compound & space group & system & functional & remark & result \\
\hline
PtNi$_{6}$ & C2/m & - & PBEsol & - & lattice parameter a 10.74 angstrom; b 2.554 angstrom; lattice constant c 6.112 angstrom; mass per unit volume 11.63 g/cm^3; average nearest-neighbor distance ⟨d$_{NN}$⟩ 2.448 angstrom; lattice angle β of the conventional cell 111.2 ° \\
In$_{4}$Al$_{3}$GaSe$_{4}$Te$_{4}$ & - & nanosheet & PBE0@PBE & doubtful & electron affinity (EA) 4.03 eV \\
LaYHf$_{2}$O$_{7}$ & Imma & neutral vacancy on the O sublattice (VO) (site 3 of 4), cell size N$_{atoms}$ = 44 & PBE0@PBE & - & theoretical widest band gap in the vicinity of the Fermi level 3.206 eV; theoretical energy separation between the highest filled and lowest empty states 2.894 eV \\
NbSiC2 & P63mc & neutral C vacancy (next to 1 Nb and 3 Si), 32-atom cell, from the pure elements & PBE & doubtful: it includes the strain energy of another functional's geometry & formation energy E$_{f}$ 1.26 eV \\